When orthorhombic MgNi₂O₃ in Immm, No. 71 is calculated with r²SCAN, the formation enthalpy is -1.78 eV atom⁻¹.
When half-Heusler LiZnAs in F4̄3m, No. 216 is calculated with AFQMC on cohesion (with the RPA's size correction), the AFQMC cohesive energy is 2.59 eV atom⁻¹ and the proportion of the cohesion energy arising from correlation effects is 47 %.